First-principles data

Zn15PtO16 (space group Cm, #8) by r²SCANh -> ΔHf -1.50 eV atom⁻¹
Mg2CdSe3 (space group Cc, #9) by an optimally tuned hybrid (PBE-based) -> tuned short-range exact-exchange admixture 38.5 %, mean-square spread of the Wannier orbital chosen for optimal tuning 2.60 Å²
In2ZrSe3 (space group P21/m) by DFT (r2SCAN) -> volume 28.5 A^3/atom
CrNbS5 (space group P21/m) by r²SCAN+rVV10 -> ΔHf -0.93 eV atom⁻¹
NbSi15B8P8 (space group C2, #5) by DFT (r2SCAN) -> ΔHf -0.14 eV atom⁻¹
LaSnO (space group P-3m1) by hybrid DFT (HSE06) -> total magnetic moment per atom 0.00 μB/atom
PtIrTe3 (space group R-3m, #166) by r²SCAN+rVV10 -> calculated energy gap 0.00 eV
Hf3ZnN (space group Cmcm, #63), Mg(i) defect by DFT (r2SCAN) -> net spin moment change of the simulation cell after inserting one magnesium atom 0.00 μB
HfZr3N4 (space group P-3m1) by DFT (r2SCAN) -> volume 12.0 A^3/atom
Zr3Co8In (space group P3m1) by DFT (r2SCAN) (remark: the magnetic order is undecided) -> max. atomic moment 1.74 μB, μ_0M_s 0.73 T, absolute DOS spin polarization at EF 47 %, energy of the lowest non-ferromagnetic order relative to the ferromagnetic state 1 meV per magnetic atom
Sr2Pt3CuSi4 (space group P-4m2, #115), (103) surface plane by DFT (r2SCAN) -> r2SCAN E_ads(H2S, molecular) -0.60 eV
BeAlB (space group F-43m, #216) by DFT (r2SCAN) -> rigidity modulus 141 GPa, Young's modulus (Y) 321 GPa
Mn2NbS6 (space group C2/m, #12) by DFT (r2SCAN) (remark: the magnetic order is undecided) -> max. atomic moment 2.69 μB, μ_0M_s 0.00 T, absolute DOS spin polarization at EF 0.00 %, energy of the lowest non-ferromagnetic order relative to the ferromagnetic state -1 meV per magnetic atom
ZrZnGa2 (space group P4/mmm, #123), (111) surface plane by the study of adsorption in HSE06 (starting from r²SCAN's structures) -> H adsorption energy (HSE06) -0.357 eV
Cd2ZnTe2Se (space group Cmc21, #36) by r²SCAN+rVV10 -> bulk modulus 49 GPa
Pb4SnTeS4 (space group R3m, #160), (10-110) surface plane, against: TiO2 by HSE06, as a correction to r²SCAN+rVV10 -> HSE06 depth of the valence band maximum below the vacuum level 4.02 eV, EA (HSE06) 3.57 eV
D8m Mo5Si3, (101) surface plane by DFT-PBEsol -> work function φ 4.52 eV
Ca2MnTaO6 (space group P-1, #2) by hybrid DFT (HSE06) -> calculated smallest direct gap 3.06 eV
Ag2MgSiTe4 (space group I-42m, #121) by r²SCANh -> volume 31.2 A^3/atom
olivine-type Mg2SiS4 by DFT (r2SCAN) -> volume 19.9 A^3/atom
Mn15Ni16Ag (space group Fm-3m, #225), (111) surface plane by DFT (r2SCAN) -> surface energy σ 2.26 J/m^2
SrLa2Fe6Si6 (space group I4/mmm), (001) surface by DFT (r2SCAN) -> surface energy σ 1.02 J/m^2
AcNiAl (space group P213, #198) by DFT (r2SCAN) -> ρ_calc 7.40 g/cm^3, energy above the convex hull of competing phases -9 meV atom⁻¹, cohesive energy Ec 4.39 eV atom⁻¹, D(EF) 0.26 per eV per atom
Ca4Ta2O9 (space group P-3c1, #165) by hybrid DFT (HSE06) -> calculated energy gap 6.31 eV
Sc3Zr2In3 (space group Immm, #71) by DFT (r2SCAN) -> volume 22.6 A^3/atom
As4S5 (space group P21/m), interstitial Ag by the study of a defect (r²SCAN+rVV10, against HSE06's band edges) -> defect formation energy (DFE) with EF at the center of the band gap, under defect-favoring growth conditions 0.48 eV, interstitial formation energy at mid-gap (elemental reference) 0.31 eV
ScZr2Bi (space group I-4, #82) by r²SCAN+rVV10 -> mean surface energy of the equilibrium morphology 1.346 J/m^2, largest {hkl} Wulff area fraction 36 %, equilibrium crystal shape (ECS) flatness 1, elongation of the crystal's equilibrium form 1.06, sphericity of the equilibrium crystal shape 0.95, 5 nm particle formation energy -0.148 eV atom⁻¹
Sm2InTe (space group Cmcm, #63), neutral V(In) defect by r²SCAN+rVV10 (remark: 4f moments left out) -> vacancy-induced Δμ_tot 0.00 μB
Mg3Ga2Se6 (space group R3, #146) by r²SCAN+rVV10 -> ρ_calc 3.98 g/cm^3, energy above the convex hull of competing phases 55 meV atom⁻¹, cohesive energy Ec 3.59 eV atom⁻¹
Mg3Ag4In (space group R-3m, #166) by RPBE -> adsorption energy of atomic hydrogen at the GGA-RPBE level 0.15 eV
SnSiTe3 (space group P-31m), (0001) surface by r²SCAN+rVV10 -> work function φ 4.91 eV
Ti3Cu4Al2 (space group P63/mcm), (0001) surface by DFT (r2SCAN) -> surface energy σ 1.85 J/m^2